{"compound": "tungsten aluminum oxide (WAlO4)", "space_group": "#65", "method": "r2SCAN", "DOS within ~0.4 eV of EF [states/eV per atom]": 0.166}
{"compound": "wurtzstannite Cu2HgGeS4", "system": "at 4 GPa", "measured": "Cu2HgGeS4 (high-temperature orthorhombic, Pmn21) at ambient pressure: band gap = 1.6 eV", "method": "HSE06", "calculated Eg [eV]": 1.4}
{"compound": "Y-Zn-Al compound YZnAl", "space_group": "#194", "method": "BEEF-vdW", "volume per atom [Å3/atom]": 21}
{"compound": "Y3PdNiCuAl3", "space_group": "#174", "method": "PBEsol", "calculated Eg [eV]": 0.0}
{"compound": "calcium copper silicide (CaCu3Si2)", "space_group": "#12", "method": "BEEF-vdW", "remark": "doubtful: it includes the strain energy of another functional's geometry", "relative energy E_rel (reference: P6/mmm structure) [meV atom⁻¹]": -79.44}
{"compound": "lanthanum iron palladium germanide (La2FePdGe4)", "space_group": "#38", "system": "no spin", "method": "r2SCAN", "DOS within ~0.4 eV of EF [states/eV per atom]": 0.717, "total energy with respect to the ferromagnetically initialised solution [meV per Fe atom]": 387.5}
{"compound": "1T-SnSe2", "system": "+1.5% biaxial strain in the (10-10) plane, other dimensions held", "method": "rev-vdW-DF2", "harmonic mean of the directional hole effective masses [m_0]": 0.662, "strain energy Es [meV atom⁻¹]": 2.675, "average in-plane stress (tensile positive) [GPa]": 1.084}
{"compound": "Mn-Co-Pd-Ni compound MnCo3Pd2Ni2", "space_group": "#115", "method": "LDA", "local orbital moment on the most magnetic species [Bohr magnetons]": 0.019, "Poisson's ratio from the Hill-averaged bulk and shear moduli": 0.303, "longitudinal sound velocity vl (polycrystalline) [km/s]": 5.841, "transverse wave speed cT in a polycrystalline solid [km/s]": 3.107, "Debye temperature from elastic wave velocities [K]": 458.8}